Computed values

optB88-vdW//rev-vdW-DF2 predicts that the elementary step CH₂N* + * → HCN* + H* on NbSi₂(101̄2) with Si termination (remark: the same calculation in rev-vdW-DF2 missed its lab check; the surface itself rearranges) has a forward activation barrier from the adsorbed reactant of 1.39 eV. r2SCAN+rVV10//rev-vdW-DF2 gives the dissociation of adsorbed MoO₂Br₂ into adsorbed MoO₂Br and Br on O-covered, Si-terminated tetragonal MoSi₂(112) (12.1 O nm⁻²) (slab area 1.24 × 10⁻¹⁴ cm² per cell) (remark: the same calculation in rev-vdW-DF2 missed its lab check on clean surfaces' barriers; the surface itself rearranges; the layer rearranges into a higher form than its reference, and a lower one may exist; it may split as it lands; the layer has a lower arrangement that the search missed; may include a further rebuilding of the surface) a forward activation barrier from the adsorbed reactant of 1.99 eV. r2SCAN+rVV10//rev-vdW-DF2 predicts that the reaction Si2Cl6* → SiCl2SiCl3* + Cl* on Si-terminated Mo3Si(110) (remark: the same calculation in rev-vdW-DF2 missed its lab check; DFT didn't follow the whole path) has a forward activation barrier from the adsorbed reactant of 0.07 eV and an ETS relative to the gas-phase reactant of -0.64 eV. r2SCAN+rVV10//rev-vdW-DF2 predicts that the reaction RhCp(CO)2* → Rh(cyclo[CCHCHCHCH])(CO)2* + H* on Rh(111) precovered with 5.1 H per nm² (slab area 1.57 × 10⁻¹⁴ cm² per cell) (remark: the same calculation in rev-vdW-DF2 missed its lab check on clean surfaces' barriers; the slab's lower magnetic state isn't used) has a forward activation barrier from the adsorbed reactant of 0.52 eV, an ETS relative to the gas-phase reactant of -3.10 eV and a TS energy shift, covered minus clean surface, gas-referenced of 0.10 eV. r2SCAN+rVV10//rev-vdW-DF2 predicts that the step Al(CH₃CH(CH₂)CH₃)F₂* → AlF₂* + CH₃CH(CH₂)CH₃* on the Al/Ni-terminated NiAl(110) surface (remark: the same calculation in rev-vdW-DF2 missed its lab check) has a forward activation barrier from the adsorbed reactant of 0.92 eV and an ETS relative to the gas-phase reactant of -1.27 eV. optB88-vdW//rev-vdW-DF2 predicts that the decomposition of adsorbed Ir(cyclo[C(CHCH₃)CHCHCHCH])(1,3-cyclohexadiene) to adsorbed Ir(1,3-cyclohexadiene) and adsorbed cyclo[C(CHCH₃)CHCHCHCH] on the (111) surface of iridium (chd: 1,3-cyclohexadiene) (remark: the same calculation in rev-vdW-DF2 missed its lab check) has a forward activation barrier from the adsorbed reactant of 0.47 eV. rev-vdW-DF2 predicts that cyclo[C(CHC)CHCHCHCHCH]* → cyclo[C(CC)CHCHCHCHCH]* + H* on Mo(111) (remark: this method missed its lab check) has a forward activation barrier from the adsorbed reactant of 0.95 eV. optB88-vdW//rev-vdW-DF2 gives TiBr₄* → TiBr₃* + Br* on Si-terminated C54-TiSi₂(111) with 10.3 Cl/nm² preadsorbed (slab area 1.36 × 10⁻¹⁴ cm² per cell) (remark: the same calculation in rev-vdW-DF2 missed its lab check on clean surfaces' barriers; the surface itself rearranges; the layer rearranges into a lower form than its reference; it may split as it lands; the layer has a lower arrangement that the search missed; the saddle has no imaginary mode on a rigid slab; counts from the reactant's rearranged layer; the top may be too high, as its layer is in a higher form than the reactant's; may include a further rebuilding of the surface) a forward activation barrier from the adsorbed reactant of 0.97 eV. r2SCAN+rVV10//rev-vdW-DF2 gives the reaction CH2NH* → CH2N* + H* on Ru(10-15) (remark: the same calculation in rev-vdW-DF2 missed its lab check) a forward activation barrier from the adsorbed reactant of 1.18 eV and an ETS relative to the gas-phase reactant of -1.42 eV. rev-vdW-DF2 gives AlH(CH₃)₂* → AlH(CH₃)* + CH₃* on Al/Ir-terminated IrAl(110) (remark: this method missed its lab check; a bond is so stretched that an adsorbate may be little more than its pieces; it probably has a faster way to split) a forward activation barrier from the adsorbed reactant of 0.36 eV. r2SCAN+rVV10//rev-vdW-DF2 gives the surface reaction WO(ads) → W(ads) + O(ads) on W(110) (remark: the same calculation in rev-vdW-DF2 missed its lab check) a forward activation barrier from the adsorbed reactant of 0.72 eV. optB88-vdW//rev-vdW-DF2 predicts that the reaction Ru(C6H6)(chd)* → Ru(cyclo[CCHCHCHCHCH])(chd)* + H* on Al-terminated RuAl(100) (chd: 1,3-cyclohexadiene) (remark: the same calculation in rev-vdW-DF2 missed its lab check; the barrier may be too low, as DFT didn't follow the whole path) has a forward activation barrier from the adsorbed reactant of 0.67 eV and an ETS relative to the gas-phase reactant of -0.08 eV.